Calculated properties

Sr$_{3}$GeO$_{5}$ (P-43m), neutral V$_{Sr}$ defect, 36-atom simulation cell by HSE06 => average outward movement of the atoms coordinating the defect site 0.250 Å, displacement d$_{max}$ of the most displaced host atom 0.416 Å
1T-PdSe2 (P-3m1), neutral Pd-on-Se antisite, 27-atom cell by r2SCAN+rVV10 => average outward movement of the atoms coordinating the defect site -0.035 Å, displacement d$_{max}$ of the most displaced host atom 0.165 Å